Calculated properties

With r2SCAN molecular dynamics, we obtain for the recoil ejection of Mo from the surface of initially bare Mo(110), then modified (added H: 10.7 per nm²) (kick along the outward normal to the Mo atom, which has 10 Mo-Mo and 3 Mo-H bonds to the surface and lies 1.06 Å below the highest atom, 0.84 nm² cell at 0 K, one trajectory after a recoil of 8.651 eV) an atomic-sphere magnetic moment of the Mo at t = 134.95 fs of 4.44 μB, an atomic-sphere magnetic moment of the Mo at t = 176.72 fs of 4.51 μB and an atomic-sphere magnetic moment of the Mo at t = 229.45 fs of 4.55 μB.